First-principles data

According to transition-state theory on optB88-vdW//r2SCAN+rVV10, MoO2Cl2 adsorbed on a full inhibitor layer of butanal (bound by butanal → C4H7O* + ½ H2; 5.6 per nm²) on clean TiN(100) surface (1.78 nm² cell, gas at 10 Pa) (remark: not checked against measurements; it binds more strongly between the inhibitors; its electronic state is in doubt; rates may be too high at low temperature; with estimated vibrations) has a log10 of the equilibrium fractional coverage by the intact molecule, ignoring reactions (400 °C) of -7.7. At the DFT (r2SCAN) level, an O atom (bonded to 3 Zn; to 4 Zn without the defect; 3.18 Å from the defect) at an O vacancy (charge +2; the missing O was bonded to 2 Ga and 2 Zn; nearest metals Zn at 1.6 Å, Zn at 2.1 Å, Ga at 2.4 Å, Ga at 2.9 Å and Zn at 3.1 Å) in non-crystalline Ga-Zn oxide of metal composition Ga:Zn = 1:2 (remark: such values missed their lab check; a learned potential made the glass; includes a lasting rearrangement of the glass) shows a quadrupole coupling C_Q of ¹⁷O of 5.08 MHz and a field-gradient asymmetry η of 0.38. At the r2SCAN + T-matrix and Boltzmann transport level, As on P's site in zinc-blende AlP [F-43m] (neutral, 1e20 defects/cm³) (remark: this method missed its lab check) shows a mean phonon-defect scattering rate from the force-constant change alone (1 THz) of 0.00095 ns⁻¹, a mean phonon-defect scattering rate from the force-constant change alone (1.5 THz) of 0.0059 ns⁻¹, a mean phonon-defect scattering rate from the force-constant change alone (2 THz) of 0.026 ns⁻¹, a mean phonon-defect scattering rate from the force-constant change alone (3 THz) of 0.30 ns⁻¹, a mean phonon-defect scattering rate from the force-constant change alone (4 THz) of 2.5 ns⁻¹ and a mean phonon-defect scattering rate from the force-constant change alone (6 THz) of 4.1 ns⁻¹. According to a collision-limit estimate on CCSD(T)//PBE0-D3(BJ), the gas-phase reaction Te(OH)2 → Te(OH) + OH (remark: not checked against measurements) has a log10 of an upper bound on the high-pressure rate constant in s⁻¹ (200 °C) of -13.5, a log10 of an upper bound on the high-pressure rate constant in s⁻¹ (300 °C) of -8.1 and a log10 of an upper bound on the high-pressure rate constant in s⁻¹ (400 °C) of -4.3. According to PBEsol on r2SCAN+rVV10 geometries, perovskite CaTiO3 with 1 Nb for Ti and 1 N for O in 8 formula units (lowest arrangement found, stress-free, space group P1, pseudocubic axes a ≤ b ≤ c) (remark: not checked against measurements) has a mean Born effective charge of Ca along a of 2.42 e, a mean Born effective charge of Ca along b of 2.46 e, a mean Born effective charge of Ca along c of 2.45 e, a mean Born effective charge of Ti along a of 6.84 e, a mean Born effective charge of Ti along b of 6.77 e and a mean Born effective charge of Ti along c of 6.80 e. At the PBE0-D3(BJ)//ωB97X-D3(BJ) level, the gas-phase dissociative electron attachment e⁻ + phenol → C6H5O (SMILES Oc1[c]cccc1) + H⁻ (remark: not checked against measurements) shows a thermochemical threshold energy at 0 K of 4.07 eV. According to ωB97M-V//ωB97X-D3(BJ), gaseous Ir(NH2) (name: amidoiridium) (remark: not checked against measurements) has an adiabatic ionization energy of 8.05 eV, a vertical electron affinity of 0.66 eV, an adiabatic electron affinity of 0.89 eV and an anion vertical detachment energy of 1.05 eV. At the transition-state theory with Eckart tunneling on ωB97M-V//ωB97X-D3(BJ) level, the gas-phase reaction Zr(N(CH3)2)4 + cyclo[NHSiH2NHSiH2] → Zr(NHSiH2NHSiH2N(CH3)2)(N(CH3)2)3 (second reactant: a molecular model of a silazane ring of two Si; surface modeled: silicon nitride) (remark: not checked against measurements; a structure keeps a stray imaginary mode; overstated, as the saddle lies below the reactants) shows a log10 of the reaction probability per collision (100 °C, high-pressure limit) of 0.0, a log10 of the reaction probability per collision (200 °C, high-pressure limit) of -0.3, a log10 of the reaction probability per collision (300 °C, high-pressure limit) of -1.2 and a log10 of the reaction probability per collision (400 °C, high-pressure limit) of -2.1. At the r2SCAN+rVV10 level, the reaction Cu(acac)* → Cu(acac)(g) at the added Cu atom (originally bonded to 3 Cu) on Cu(111) with one atom added on the surface (1.37 nm² cell) (remark: not checked against measurements) shows a desorption energy of the etch product of 2.76 eV. At the RPBE//rev-vdW-DF2 level, SiFI3 adsorbed on Si/Ti-terminated Ti5Si3(0001) (remark: the same calculation in rev-vdW-DF2 missed its lab check on binding energies; some starts fell apart, so it may be short-lived) shows a harmonic free energy of adsorption at 10 Pa (200 °C) of 0.73 eV, a harmonic free energy of adsorption at 10 Pa (300 °C) of 0.98 eV and a harmonic free energy of adsorption at 10 Pa (400 °C) of 1.22 eV. According to r2SCAN ΔSCF on r2SCAN+rVV10 geometries, a Cl atom (bonded to 3 Ru of the surface) of the adsorbed product of the step BCl3 → BCl2* + Cl* on bare Ru(0001) (coverage 0.99 per nm²) (remark: not checked against measurements; the product may have lower forms) has a core-level Cl 2p3/2 binding-energy shift (relative to Cl bonded to B in gaseous BCl3, after adding the adsorbate-free surface's work function) of -2.84 eV, an initial-state part of the Cl 2p3/2 shift (relative to Cl bonded to B in gaseous BCl3, after adding the adsorbate-free surface's work function) of 0.77 eV and a final-state (screening) part of the Cl 2p3/2 shift (relative to Cl bonded to B in gaseous BCl3, after adding the adsorbate-free surface's work function) of -3.61 eV. At the r2SCAN+rVV10 on rescaled rev-vdW-DF2 geometries level, substitutional I at the Sc site 2.6 Å below the Al/Sc-terminated Al₃Sc(111) surface (I relaxes off the site) (remark: the same calculation in rev-vdW-DF2 missed its lab check on pure metals; metastable, as a structure with a displaced host atom lies lower) shows a substitution energy (I taken from gaseous HI minus ½ H2, Sc returned to solid Sc) of 3.79 eV and a segregation energy (from the like site 4.9 Å deep, negative if this site is favored) of -2.07 eV. According to DFT (r2SCAN), the point defect Y_Si in β-Si₃N₄ (charge -1) has a distance from Y to N (the 2 nearest N) of 2.10 Å, a stretching force constant between Y and N (the 2 nearest N) of 15.0 eV/Å², a distance from Y to N (the 3rd to 4th nearest N) of 2.12 Å and a stretching force constant between Y and N (the 3rd to 4th nearest N) of 13.6 eV/Å². At the DLPNO-CCSD(T)/CBS//B3LYP-D4 plus ωB97M-V/SMD solvation level, silicon–hydrogen bond scission in SiHF₂-H on reaction with HF₂⁻ under aqueous conditions (3 further explicit waters, etchant at 1 mol/L, associative path) (remark: this method missed its lab check) shows a Gibbs energy of the reactant complex relative to the separated reactants (25 °C) of 32.8 kJ/mol, a Gibbs energy of the first intermediate relative to the separated reactants (adduct, 25 °C) of -5.2 kJ/mol, a Gibbs energy of the second intermediate relative to the separated reactants (adduct, 25 °C) of 36.5 kJ/mol, a Gibbs energy of the third transition state relative to the separated reactants (Si-H breaks and H transfer, 25 °C) of 42.1 kJ/mol and a Gibbs energy of the product complex relative to the separated reactants (25 °C) of -123.6 kJ/mol. According to optB88-vdW//rev-vdW-DF2, the reaction SiH3SiHSiH3* → SiH3SiH* + SiH3* on Si-terminated PtSi(011) (axes b < a < c) (remark: not checked against measurements) has a reaction energy (each species adsorbed separately) of -0.36 eV. At the transition-state theory on r2SCAN+rVV10 level, MoOCl4 adsorbed on OH-terminated α-cristobalite SiO₂(101) (single silanols, 4.9 OH/nm²) (1.63 nm² cell, gas at 10 Pa) (remark: not checked against measurements) shows a log10 of the equilibrium fractional coverage by the intact molecule, ignoring reactions (250 °C) of -5.3. At the RPBE-D3(0) on r2SCAN+rVV10 geometries level, a lone Se atom on a substrate-free pristine SiO₂ bilayer with a hexagonal lattice (where it lands) shows a net spin moment of 2 μB. At the DD-PBE0 + transition-state theory with r2SCAN prefactors level, O vacancy in amorphous In–Ga–Zn–O with a cation ratio In:Ga:Zn of 1:4:1 (mean over samples) (remark: a learned potential made the glass; not checked against measurements) shows a log10 of the defect's diffusivity in cm²/s (at 100 °C, Fermi level at the conduction band minimum, with trapping at charge 0) of -37.5, a log10 of the defect's diffusivity in cm²/s (at 200 °C, Fermi level at the conduction band minimum, with trapping at charge 0) of -29.8, a log10 of the defect's diffusivity in cm²/s (at 300 °C, Fermi level at the conduction band minimum, with trapping at charge 0) of -24.7 and a log10 of the defect's diffusivity in cm²/s (at 400 °C, Fermi level at the conduction band minimum, with trapping at charge 0) of -21.2. According to HSE06 on r2SCAN geometries, an O atom (bonded to 2 In and 1 Ga; 3.54 Å from the defect) at an O vacancy holding two H (charge +2; as one H on metal and a hydroxyl; the missing O was bonded to 2 Ga and 2 Zn; nearest metals Ga at 1.8 Å, Ga at 1.9 Å, Zn at 2.6 Å, Zn at 3.4 Å and Zn at 3.6 Å) in low-density amorphous InGaZnO₄ (5.24 g/cm³) (remark: such values missed their lab check; a learned potential made the glass; includes a lasting rearrangement of the glass) has a quadrupole coupling C_Q of ¹⁷O of 5.93 MHz. At the r2SCAN-D4//ωB97X-D3(BJ) level, the CHFBr + Br channel of gas-phase CHFBr₂ dissociation (remark: not checked against measurements) shows a bond dissociation energy at 0 K of 2.66 eV. At the HSE06 on r2SCAN geometries level, an O atom (bonded to 3 In and 1 Ga at 1.96 to 2.21 Å) in non-crystalline In-Ga oxide of metal composition In:Ga = 1:1 (defect-free, quenched sample 3) (remark: such values missed their lab check; a learned potential made the glass) shows a quadrupole coupling C_Q of ¹⁷O of 2.99 MHz. At the PBE0-D3(BJ) on r2SCAN+rVV10 geometries level, the reaction Si-CH3 + HCl → Si-Cl + CH4 of one molecule with one Si-CH3 bond in OSG (SiCOH) with two methyl groups per three Si atoms (modeled as Si₂₇C₁₈O₄₅H₅₄) (at one 1.84 Å bond picked for a low transition state, with the attacked Si bonded to 3 O and 1 C, and the leaving C to 3 H and 1 Si at angles of 109°, 112° and 112° to the bond) (remark: the same calculation in r2SCAN+rVV10 missed its lab check on reaction energies; the glass is a bond-switching model) shows a reaction energy (from the free gas and the empty glass, with the by-product removed to the gas, negative if favourable) of -1.07 eV. At the r2SCAN+rVV10 level, one In atom on free-standing monolayer h-BN with a four-atom hole (one N and its three neighbours) whose 6 rim atoms are replaced by O (at the transition state for passing through) shows a distance from the sheet's mid-plane of 0.00 Å, a Bader charge of In of 0.12 e, a Hirshfeld moment of In of 0.71 μB, a net spin moment of 1 μB, a shortest In-O distance of 2.61 Å and a shortest In-B distance of 2.98 Å. At the rev-vdW-DF2 level, transfer of one I atom from adsorbed cyclo[CH(SiI₃)CHCHCHCH] to the surface, giving cyclo[CH(SiI₂)CHCHCHCH]*, on the silicon-terminated (101̄2) facet of TaSi₂ shows a I-Si distance in the transition state (breaking bond) of 4.63 Å, a magnitude of the transition state's imaginary frequency (rigid slab) of 24 cm-1, a net Bader charge on the adsorbate in the transition state of -2.04 e and a zero-point correction to the forward barrier of -0.03 eV.